Computed values

Q: What does PBEsol ΔSCF on r2SCAN+rVV10 geometries give for a C atom (bonded to O and Co, and to Ir of the surface; one of 3 alike) of intact adsorbed Co(CO)3(NO) on adsorbate-free Ir(111) (surface coverage 0.98 nm⁻²) (remark: not checked against measurements; at best metastable, as a reacted form is lower)?
A: The C 1s CLS with the bare substrate's work function added, vs. gaseous Co(CO)3(NO) (C site bonded to O and Co) is -2.19 eV.

Task: estimate the HSE06 ΔSCF on r2SCAN+rVV10 geometries result for a C atom (in C5H14NOSn; bonded to 3 H and N; one of 2 alike) of the adsorbed product of the step O-Sn(iPr)(NMe2)2* + H2O → O-Sn(iPr)(NMe2)(OH)* + HNMe2 (earlier: Sn(iPr)(NMe2)3 binds at O-H and loses NMe2 as HNMe2) on am-InGaZnO4 with a surface OH concentration of 6.9 per nm² (surface coverage 0.86 nm⁻²) (remark: not checked against measurements; one small patch, and a learned potential made the glass; the surface is metastable, as it has a lower form; the product may have lower forms).
Answer: core-level C 1s binding-energy shift (relative to C bonded to 3 H and N in gaseous Sn(iPr)(NMe2)3) -0.31 eV